Simulation summary

At the PET-OMat-S (machine-learned potential) level, ordered Ta4Al0.5Ga0.5Ge (space group P422, #89) shows a compression modulus of 190 GPa.

According to PBEsol, Rb2SrCd2S4 (space group C2/m, #12) has an average high-frequency dielectric constant of 4.581 and a mean long-wavelength refractive index of 2.140.

At the MACE-MPA-0 (machine-learned potential) level, Ba3SrBi2O (space group Immm, #71) shows an elastic-constant Debye temperature T_D of 179.6 K.

According to HSE06, Mg5ZnTe6 (space group P-31m, #162) (under uniaxial strain of +1% in the [0001] direction) has a min. optical phonon freq. at Γ (imag. as negative) of 45.62 1/cm.